- the reaction RuCp2* → Ru(cyclo[CCHCHCHCH])(Cp)* + H* on Ru(0001) precovered with 7.5 CO per nm², 1.59 nm² cell: rev-vdW-DF2 transition-state C–H bond length for the bond being broken 1.59 Å, magnitude of the TS imaginary frequency with the slab atoms held fixed 812 cm^-1, q_Bader(ads) at the TS 0.18 e, zero-point energy correction to the forward activation energy -0.17 eV
- reaction MoH2Cp2* → MoH2(cyclo[CCHCHCHCH])(Cp)* + H* on Si-terminated tetragonal MoSi2(112) precovered with 3.6 N(CH3)2 per nm², 1.65 nm² cell: rev-vdW-DF2 transition-state C–H bond length for the bond being broken 1.21 Å, magnitude of the TS imaginary frequency with the slab atoms held fixed 86 cm^-1, q_Bader(ads) at the TS 0.11 e, zero-point energy correction to the forward activation energy -0.07 eV
- the reaction cyclo[C(O)CH2CH2CCHCH2CH2CH]* → cyclo[C(O)CCH2CH2CHCCH2CH2]* + H* on Pt(111): rev-vdW-DF2 transition-state C–H bond length for the bond being broken 1.56 Å, magnitude of the TS imaginary frequency with the slab atoms held fixed 774 cm^-1, q_Bader(ads) at the TS -0.13 e, zero-point energy correction to the forward activation energy -0.15 eV
- reaction MoCp2Cl2* → Mo(cyclo[CCHCHCHCH])CpCl2* + H* on Mo(110) precovered with 1.7 (Cp) per nm², 1.75 nm² cell: rev-vdW-DF2 (remark: the barrier may be too low, as DFT didn't follow the whole path) transition-state C–H bond length for the bond being broken 1.34 Å, magnitude of the TS imaginary frequency with the slab atoms held fixed 302 cm^-1, q_Bader(ads) at the TS -1.64 e, zero-point energy correction to the forward activation energy -0.13 eV
- cyclo[CCH(O)CH2CH2CHCHCH2CH2](ads) + O(ads) → cyclo[CCH(O)CH2CH2CCHCH2CH2](ads) + OH(ads) on Rh(100): rev-vdW-DF2 transition-state C–H bond length for the bond being broken 1.40 Å, d(H–O) at the transition state for the incipient bond 1.33 Å, magnitude of the TS imaginary frequency with the slab atoms held fixed 1544 cm^-1, q_Bader(ads) at the TS -1.35 e, zero-point energy correction to the forward activation energy -0.15 eV
- *CH3CH2C(O)CHCCCH → *CH2CH2C(O)CHCCCH + *H over Ir(100): rev-vdW-DF2 transition-state C–H bond length for the bond being broken 1.45 Å, magnitude of the TS imaginary frequency with the slab atoms held fixed 882 cm^-1, q_Bader(ads) at the TS -0.81 e, zero-point energy correction to the forward activation energy -0.12 eV
- reaction Pt(CH3)3(Cp)* → Pt(CH2)(CH3)2(Cp)* + H* on Si-terminated PtSi(011) (axes b < a < c) precovered with 15.8 Si per nm², 1.58 nm² cell: rev-vdW-DF2 (remark: the search may have missed a lower arrangement of the layer) transition-state C–H bond length for the bond being broken 1.96 Å, magnitude of the TS imaginary frequency with the slab atoms held fixed 554 cm^-1, q_Bader(ads) at the TS -0.27 e, zero-point energy correction to the forward activation energy -0.14 eV
- CHCHCCHC(ads) → CHCHCCC(ads) + H(ads) on Al/Cu-terminated η2-CuAl(001) in the b < c < a axis setting: rev-vdW-DF2 transition-state C–H bond length for the bond being broken 1.72 Å, magnitude of the TS imaginary frequency with the slab atoms held fixed 732 cm^-1, q_Bader(ads) at the TS -2.98 e, zero-point energy correction to the forward activation energy -0.16 eV
- reaction Ru(C6H6)(chd)* → Ru(cyclo[CCHCHCHCHCH])(chd)* + H* on Al-terminated RuAl(100) precovered with 1.2 chd per nm², 1.61 nm² cell, chd: 1,3-cyclohexadiene: rev-vdW-DF2 (remark: the barrier may be too low, as DFT didn't follow the whole path) transition-state C–H bond length for the bond being broken 1.55 Å, magnitude of the TS imaginary frequency with the slab atoms held fixed 744 cm^-1, q_Bader(ads) at the TS -1.51 e, zero-point energy correction to the forward activation energy -0.20 eV